At the r²SCAN+rVV10 level, Bi6 cluster adsorbed on clean InP(110) (most stable three-dimensional or standing geometry) shows a minimum intra-cluster Bi-Bi bond length of 3.02 Å, a shortest distance to a surface P atom of 2.59 Å, a net Bader charge of the cluster of 0.38 e, a sum of the Hirshfeld spin moments of the cluster atoms of 0.0 μ_B and an energy to detach the cluster from the support with its shape held frozen (positive if bound) of 6.63 eV.